Calculated properties

According to rev-vdW-DF2, Si-terminated NbSi2(10-12) with subsurface interstitial N (adsorbate density 4.9 N nm⁻² (5/cell), lowest-energy position of the weakest-bound atom for depths from 2.15 to 4.3 Å, remaining adsorbates on the surface) (remark: this method missed its lab check on pure metals) has an energy relative to the N adatom of 1.54 eV.